Computed values

DFT (LDA) predicts that hexagonal Ti3Co2Au3 (space group P-62m, no. 189) has a formation enthalpy of -0.49 eV/atom.
DFT (LDA) predicts that orthorhombic Ca2C3 (space group Pnnm, no. 58) (remark: doubtful: it includes the strain energy of another functional's geometry) has a formation enthalpy of -0.11 eV/atom.
vdW-DF2 gives triclinic CaHfSiGeO7 (space group P1, no. 1) (remark: doubtful: it includes the strain energy of another functional's geometry) a formation enthalpy of -3.05 eV/atom.
DFT-HSE06 gives hexagonal La2S2HF (space group P-6m2, no. 187) a formation enthalpy of -2.55 eV/atom.
PET-OMat-S (machine-learned potential) predicts that trigonal VW3Se5Te3 (space group P3m1, no. 156) (remark: doubtful: it includes the strain energy of another functional's geometry) has a formation enthalpy of -0.23 eV/atom.
DFT-PBEsol gives monoclinic La5Sn2O12 (space group C2/m, no. 12) a formation enthalpy of -2.85 eV/atom.
DFT (LDA) gives trigonal Ru3CuAl2 (space group P3m1, no. 156) a formation enthalpy of -0.11 eV/atom.
DFT-r2SCAN predicts that NaLiH2S2 (space group Pm) has a formation enthalpy of -0.84 eV/atom.
DFT-r2SCAN predicts that orthorhombic Pb5Se2S2Te (space group Immm, no. 71) has a formation enthalpy of -0.61 eV/atom.
DFT-r2SCAN predicts that trigonal Mg6S2SeTe3 (space group P3m1, no. 156) has a formation enthalpy of -1.27 eV/atom.
r2SCAN+D3(BJ) predicts that HfZrSeS5 (space group Pm) has a formation enthalpy of -1.46 eV/atom.
MACE-MPA-0 (machine-learned potential) gives SrHfN2O8 (space group P-3) a formation enthalpy of -1.45 eV/atom.
DFT-r2SCAN gives orthorhombic MoCo6Ti5 (space group Cmmm, no. 65) a formation enthalpy of -0.35 eV/atom.
PET-OMAD-S (machine-learned potential) gives tetragonal IrRhZnAl (space group P4222, no. 93) a formation enthalpy of -0.68 eV/atom.
DFT (LDA) predicts that monoclinic Cu3BiSe4 (space group C2/m, no. 12) (remark: doubtful: it includes the strain energy of another functional's geometry) has a formation enthalpy of -0.04 eV/atom.
DFT-r2SCAN predicts that monoclinic IrPt2PdSi4 (space group Pm, no. 6) (remark: doubtful: it includes the strain energy of another functional's geometry) has a formation enthalpy of -0.69 eV/atom.